DFT results

LDA predicts that As2FeAlO6 in R3m, #160 has a maximum local spin moment of 4.101 μB.

HSEsol gives a sheet of CrNbSe4 a maximum local spin moment of 2.997 μB.

PBEsol gives HfTiTa2O8 in I4/mmm a maximum local spin moment of 0.884 μB.

PBEsol gives YBaCuFeO5 in P4mm a maximum local spin moment of 3.177 μB.

PBE predicts that the neutral point defect V(Nb) in high-temperature tetragonal NbPO5 (simulation box of 28 atoms) has a maximum local spin moment of 1.558 μB.

PBE predicts that a vanadium substitutional on Ti (site 1 of 2) in WTi3O8 in Cmmm, #65 (site fraction 1/6) (remark: doubtful) has a maximum local spin moment of 1.434 μB.

PBEsol predicts that the point defect Hg(Ga) in InGaZnO4 in R3m, #160 (site fraction 1/4) has a maximum local spin moment of 0.186 μB.

LDA predicts that a neutral Si interstitial in diamond cubic Si in Fd-3m (54-atom cell) has a maximum local spin moment of 0.000 μB.

PBEsol predicts that a (110) slab of CrTaO4 in I41md, #109 (film 9.3 angstroms in thickness) has a maximum local spin moment of 2.269 μB.

HSE06 predicts that a sheet of CrCl3 has a maximum local spin moment of 2.989 μB.

r2SCAN gives BaSrRuSnO6 in I-4 a maximum local spin moment of 1.155 μB.

HSE06 predicts that the point defect W(Cr) in Rb3Cr2Cl9 in P63/mmc, #194 (site fraction 1/4) has a maximum local spin moment of 2.946 μB.